DFT results

| Formula | Symmetry | System | Theory | Result | measured |
|---|---|---|---|---|---|
| CsCl-type CsAu(110) surface | - | 6.2 Å film | PBEsol | IP 3.87 eV | CsAu (Pm-3m): ionisation energy = 4 eV (photoemission threshold) |
| ordered Sn₀.₄Ge₀.₆ | Cm | substitutional indium on the tin site (next to 1 Ge and 3 Sn), 25% In | LDA | D(E) averaged from about 0.4 eV below to about 0.4 eV above EF 0.183 states/eV per atom | - |